Computed values

CuLa<sub>2</sub>O<sub>6</sub>Ti in P2<sub>1</sub>/c
functional: r2SCAN shifted to the HSE06 gap
refractive index for 589 nm light polarised at an angle of 55° to the a-axis: 2.21
real part of the refractive index for E ∥ b at 589 nm: 2.24
refractive index (589 nm, 19° from c): 2.25

Ir<sub>2</sub>ScSi in Cmcm
functional: r²SCAN
V<sub>zz</sub> at the Sc nucleus: -1.43 ×10²¹ V/m²
Sc quadrupolar asymmetry parameter η<sub>Q</sub>: 0.03
Sc quadrupolar coupling magnitude: 7.59 MHz
Sc NQR frequency ν<sub>NQR</sub> (highest line): 1.63 MHz
V<sub>zz</sub> at the Si nucleus: 0.87 ×10²¹ V/m²
Si quadrupolar asymmetry parameter η<sub>Q</sub>: 0.63

AgCaZn in Pnma
functional: r²SCAN
Re(ε) at 633 nm: -13
imaginary part of the dielectric function at 633 nm: 16

AgAu<sub>2</sub>Cu in I4/mmm
functional: r²SCAN
nearest-neighbour bond length d(Ag–Au): 2.82 Å
nearest-neighbour bond length d(Cu–Au): 2.82 Å

O<sub>3</sub>VZn in Pnma
functional: r2SCAN+U
cell volume per atom: 9.6 Å³/atom

CdK<sub>2</sub>O<sub>4</sub>Si in Pca2<sub>1</sub>
functional: r²SCAN
average QTAIM atomic volume of K: 19.0 Å³
average QTAIM atomic volume of Cd: 17.3 Å³
average QTAIM atomic volume of Si: 2.9 Å³
average QTAIM atomic volume of O: 17.0 Å³

C<sub>8</sub>H<sub>16</sub>MnN<sub>6</sub>O<sub>8</sub> in P2<sub>1</sub>/c
functional: r2SCAN+rVV10
fully spin-polarised energy range at the top of the valence band: 0.88 eV
E<sub>CBM</sub>(opposite spin) − E<sub>CBM</sub>: 0.33 eV

Rb4CuAgAs2 in C2/m
functional: r2SCAN+rVV10
cell volume per atom: 31.1 Å³/atom

Fe<sub>2</sub>Ge<sub>4</sub>Y<sub>3</sub> in C2/m
functional: r²SCAN
elastic constant C<sub>11</sub>: 127 GPa
elastic constant C<sub>12</sub>: 82.6 GPa
elastic constant C<sub>13</sub>: 39.0 GPa
elastic constant C<sub>22</sub>: 166 GPa
elastic constant C<sub>23</sub>: 43.3 GPa
elastic constant C<sub>33</sub>: 196 GPa

Sr2CaNi9 in R-3m
functional: r²SCAN
local magnetic moment on Sr: -0.05 μB
local magnetic moment on Ca: -0.04 μB

BaPdCuSi2 in I-4m2
functional: r²SCAN
Ba 5d contribution to N(E<sub>F</sub>) in states per eV per Ba atom: 0.58
Pd 4d contribution to N(E<sub>F</sub>) in states per eV per Pd atom: 0.33
Cu 3d contribution to N(E<sub>F</sub>) in states per eV per Cu atom: 0.16
Si 3p contribution to N(E<sub>F</sub>) in states per eV per Si atom: 0.59

BaGeSnZn<sub>2</sub> in I4mm
functional: r²SCAN
absorption cross section per particle volume (C<sub>abs</sub>/V) for a small sphere immersed in water, 400 to 700 nm: 12 μm²/μm³
absorption cross section per particle volume (C<sub>abs</sub>/V) for a small sphere immersed in water, 700 to 1350 nm: 4.6 μm²/μm³

BaCrN<sub>3</sub> in P2<sub>1</sub>/m
functional: r²SCAN
N(E<sub>F</sub>): 0.11 per eV per atom

Ba<sub>3</sub>Cu<sub>2</sub>K<sub>2</sub>S<sub>10</sub>Sb<sub>2</sub> in C2/m
functional: r2SCAN+rVV10
elastic constant C<sub>46</sub>: -2.8 GPa

AlNiO<sub>4</sub>Sc in Imma
functional: r2SCAN+U
G-modulus: 97.5 GPa
tensile modulus: 252 GPa
Poisson's ratio: 0.29
volumetric mass density: 4.43 g/cm^3
bulk modulus −V(∂P/∂V): 201 GPa
universal anisotropy index A^U: 0.08

Ge<sub>2</sub>Se<sub>4</sub>V in R-3m
functional: r2SCAN+rVV10
average QTAIM atomic volume of Ge: 17.3 Å³
average QTAIM atomic volume of V: 10.6 Å³
average QTAIM atomic volume of Se: 27.2 Å³

CrNi4Cu in P4/mmm
functional: r²SCAN
cell volume per atom: 11.0 Å³/atom

Ag<sub>4</sub>Mg<sub>3</sub>Zn in I4/mmm
functional: r²SCAN
dip position in the reflection spectrum: 600 nm
R<sub>min</sub> at the reflectivity dip: 56 %

Sr4Rh2ZrO9 in P321
functional: r²SCAN
effective mass of holes in the c direction: 9.6 m_e

Co<sub>2</sub>CuGe in I4/mmm
functional: r²SCAN
Re(ε) at 633 nm: -1.9
imaginary part of the dielectric function at 633 nm: 20

SrPbGeO4 in P212121
functional: r²SCAN
non-SOC r2SCAN band gap: 4.04 eV

GeLa<sub>2</sub>Pd<sub>3</sub>Sn<sub>4</sub> in P-4m2
functional: r²SCAN
cell volume per atom: 23.2 Å³/atom

C<sub>3</sub>Ca<sub>3</sub>Te in P-6m2
functional: r²SCAN
C 2p orbital occupancy per atom: 3.6
barycentre of the filled part of the C 2p band referenced to the valence band edge E<sub>v</sub>: -4.19 eV
Te 5s orbital occupancy per atom: 1.8
barycentre of the filled part of the Te 5s band referenced to the valence band edge E<sub>v</sub>: -10.51 eV
Te 5p orbital occupancy per atom: 5.4
barycentre of the filled part of the Te 5p band referenced to the valence band edge E<sub>v</sub>: -2.03 eV

ScIrSi2 in Pnma
functional: r²SCAN
elastic constant C<sub>44</sub>: 99.7 GPa
elastic constant C<sub>55</sub>: 105 GPa
elastic constant C<sub>66</sub>: 73.4 GPa